Computed values

SiOₓ glass (x = 1.5, simulated as Si44O66), reaction Si-O + HCl → Si-Cl + H-O of one molecule with one Si-O bond, at one 1.66 Å bond picked for a low transition state, with the attacked Si bonded to 3 O and 1 Si, and the leaving O to 2 Si at an angle of 121° to the bond / transition-state theory on r2SCAN+rVV10 (remark: not checked against measurements; the glass is a bond-switching model; rough, as the saddle's unstable mode wasn't resolved; a higher saddle may lie on the way; no tunnelling or back reaction) / log₁₀ A (pre-exponential factor A in s⁻¹, with zero-point correction, 25 °C) 11.3 / intrinsic rate constant at 400 °C with the molecule in place at the bond (log10 of the value in s⁻¹) 8.1 / log10 per-bond rate (s⁻¹, equilibrated with 1 bar of gas, 400 °C) 1.2 / log₁₀ A (pre-exponential factor A in s⁻¹, with zero-point correction, 400 °C) 12.1 / intrinsic rate constant at 900 °C with the molecule in place at the bond (log10 of the value in s⁻¹) 10.0 / log10 per-bond rate (s⁻¹, equilibrated with 1 bar of gas, 900 °C) 3.1
amorphous Hf2Si2O5N2 network, reaction Hf-O + NH3 → Hf-NH2 + H-O of one molecule with one Hf-O bond, at one 2.33 Å bond picked as typical, with the attacked Hf bonded to 5 O and 2 N, and the leaving O to 1 Si and 2 Hf at angles of 87° and 108° to the bond / transition-state theory on r2SCAN+rVV10 (remark: not checked against measurements; a learned potential made the glass; other bonds change too; includes the molecule's move from another atom, where it may react more easily; the attacked bond doesn't fully break; no tunnelling or back reaction) / log₁₀ A (pre-exponential factor A in s⁻¹, with zero-point correction, 25 °C) 15.3 / log₁₀ A (pre-exponential factor A in s⁻¹, with zero-point correction, 400 °C) 14.1 / log₁₀ A (pre-exponential factor A in s⁻¹, with zero-point correction, 900 °C) 13.7
silicon-rich amorphous SiN:H network in which H makes up 13% of the atoms (Si52N56H16 cell), reaction Si-H + HBr → Si-Br + H2 of one molecule with one Si-H bond, at one 1.48 Å bond picked as typical, with the attacked Si bonded to 1 H, 2 N and 1 Si, and the leaving H to 1 Si / transition-state theory on r2SCAN+rVV10 (remark: not checked against measurements; the glass is a bond-switching model; other bonds change too; the highest of 3 saddles; the molecule is no longer intact at the start; rough, as the saddle's unstable mode wasn't resolved; a higher saddle may lie on the way; no tunnelling or back reaction) / log₁₀ A (pre-exponential factor A in s⁻¹, with zero-point correction, 25 °C) 13.5 / intrinsic rate constant at 400 °C with the molecule in place at the bond (log10 of the value in s⁻¹) -1.3 / log₁₀ A (pre-exponential factor A in s⁻¹, with zero-point correction, 400 °C) 13.2 / intrinsic rate constant at 900 °C with the molecule in place at the bond (log10 of the value in s⁻¹) 4.9 / log₁₀ A (pre-exponential factor A in s⁻¹, with zero-point correction, 900 °C) 13.3
a-SiC:H with 42 at.% H (modeled as Si40C44H60), reaction Si-H + H2S → Si-SH + H2 of one molecule with one Si-H bond, at one 1.49 Å bond picked for a low transition state, with the attacked Si bonded to 1 H and 3 C, and the leaving H to 1 Si / transition-state theory on r2SCAN+rVV10 (remark: not checked against measurements; the glass is a bond-switching model; no tunnelling or back reaction) / log₁₀ A (pre-exponential factor A in s⁻¹, with zero-point correction, 25 °C) 13.5 / intrinsic rate constant at 400 °C with the molecule in place at the bond (log10 of the value in s⁻¹) 1.8 / log10 per-bond rate (s⁻¹, equilibrated with 1 bar of gas, 400 °C) -5.8 / log₁₀ A (pre-exponential factor A in s⁻¹, with zero-point correction, 400 °C) 12.9 / intrinsic rate constant at 900 °C with the molecule in place at the bond (log10 of the value in s⁻¹) 6.3 / log10 per-bond rate (s⁻¹, equilibrated with 1 bar of gas, 900 °C) -0.8